Simulation summary

CrNi₂Pd in P4/mmm; r²SCAN; density of states within about 0.2 eV of the Fermi energy: 1.120 states/eV per atom; Fermi-surface average of vF: 2.284 10⁵ m/s; spin polarization near EF: 88.46 %; highest spin moment of any atom: 3.027 μB
LaPdCuZn in R3m, biaxially strained by -1.2% in the (11-20) plane; mBEEF; density of states within about 0.2 eV of the Fermi energy: 0.553 states/eV per atom; Fermi-surface average of vF: 5.247 10⁵ m/s
ReNi₈ in I4/mmm; GGA-PBEsol; density of states within about 0.2 eV of the Fermi energy: 1.216 states/eV per atom; VRH shear modulus G: 109.6 GPa; modulus of elasticity (Hill average): 287.2 GPa; C11: 430.6 GPa; C12: 117.3 GPa; C13: 207.6 GPa
Ta₅V in P4/mmm, [110] axis strained uniaxially by +3%; r²SCAN+D3(BJ)-ATM; density of states within about 0.2 eV of the Fermi energy: 1.377 states/eV per atom; elastic strain energy: 7.060 meV per atom; stress along the uniaxial loading direction (positive for tension): 4.490 GPa